First-principles data

When a sheet of Ga₂SeS in P3̄m1 (1-layer-thick film) is calculated with HSE06@PBE (remark: doubtful), the electron affinity (EA) is 3.30 eV.
We ran PBE on the (101̄0) facet of indium gallium nitride (InGaN₂) in R3̄m (5.5 Å thick film) and found that its average nearest-neighbor distance is 1.984 Å, its extent of the slab's atomic coordinates along the surface normal is 7.880 Å and its shortest interatomic contact is 1.817 Å.
We ran HSE06@PBE on the (110) B3 zinc oxide surface (9.7 Å thick film) and found that its IP is 7.41 eV. Experiment gives ZnO (P63mc) an ionisation energy of 7.7 eV (hole-blocking layer, quoted as HOMO level).
We ran PBEsol on the (0001) corundum-type titanium(III) oxide surface (7.0 Å thick film) and found that its work function is 3.13 eV. Measurements on Ti2O3 (R-3c) find a work function of 3.9 eV (single crystal, (10-12) face, UHV cleaved).